Simulation summary

crystal	symmetry	case	method	result
zhangpeishanite (BaFCl)	-	-	r²SCAN+D4	average electron effective mass 0.55 mₑ
hcp rhenium	P63/mmc	+1% biaxial strain in the (11-20) plane	PET-OMat-S (machine-learned potential)	strain-induced change in total energy 5.160 meV atom⁻¹; direction-averaged in-plane stress σ_ip (positive for tension) 5.424 GPa
CaMgPt6O8	Pm-3	-	PBEsol	formation enthalpy -1.0 eV atom⁻¹
NbSeTe	P-3m1	-	PBE	electronic density of states near the Fermi level (within about 0.2 eV) 0.993 states/eV per atom